{"compound": "reaction CoCp2* → Co(cyclo[CCHCHCHCH])(Cp)* + H* on Co/Si-terminated CoSi(100) precovered with 5.1 CH3 per nm²", "system": "1.56 nm² cell", "method": "r²SCAN+rVV10//rev-vdW-DF2", "remark": "the same calculation in rev-vdW-DF2 missed its lab check on clean surfaces' barriers; the slab's lower magnetic state isn't used", "activation barrier from the adsorbed reactant [eV]": 0.06, "energy of the transition state less that on the clean surface, both relative to the gas [eV]": 0.66}
{"compound": "SiBr3* + CH3* formation from SiBr3CH3* on the (210) plane of HfSi with a terminating Si layer (unit cell edges b < c < a)", "method": "rev-vdW-DF2", "remark": "this method missed its lab check; the path may rise further; only an estimate, as no saddle converged; further bonds break past the saddle", "activation barrier from the adsorbed reactant [eV]": 0.11, "energy of the transition state relative to the gas-phase reactant [eV]": -0.78}
{"compound": "SiBrN(CH3)2* decomposition to SiN(CH3)2* + Br* on the Si termination of C49-TiSi2(021) in the a < c < b cell setting", "method": "harmonic transition-state theory on optB88-vdW//rev-vdW-DF2", "remark": "the same calculation in rev-vdW-DF2 missed its lab check on barriers", "log10 of the forward rate constant in s⁻¹ (200 °C)": 9.4, "log10 of the forward rate constant in s⁻¹ (300 °C)": 10.2, "log10 of the forward rate constant in s⁻¹ (400 °C)": 10.8, "log10 of the backward rate constant in s⁻¹ (300 °C, per site at unit coverages)": 4.4}
{"compound": "bare α-Al2O3(1-102)", "system": "ordered monolayer of the carboxylic acid C5H10O2 (R-COOH → RCOO* + H*, R = butyl, H* on a surface anion)", "method": "BEEF-vdW on rev-vdW-DF2 geometries", "remark": "this kind of calculation missed its lab check", "packing density with the lowest energy per molecule (out of 2.74 and 4.11) [molecules/nm²]": 4.11}